Computed values

SiH(CH3)3* → Si(CH3)3* + H* on Ru(0001) precovered with 11.8 Si/nm², 1.02 nm² cell
functional: harmonic transition-state theory on optB88-vdW//rev-vdW-DF2
remark: the same calculation in rev-vdW-DF2 missed its lab check on clean surfaces' barriers; the surface itself rearranges; counts from the reactant's rearranged layer; may be too fast, as any rise to the separated fragments isn't counted
base-10 logarithm of the reactive sticking coefficient at 300 °C: -1.5

SiF2* → SiF* + F* on Mo(110) precovered with 10.7 O/nm², 1.12 nm² cell
functional: harmonic transition-state theory on RPBE//rev-vdW-DF2
remark: the layer has a lower arrangement that the search missed; the layer rearranges into a higher form than its reference, and a lower one may exist; any barrier to entering the layer is left out
log10 of the reactive sticking coefficient at 300 °C, neglecting site blocking by the layer: -3.2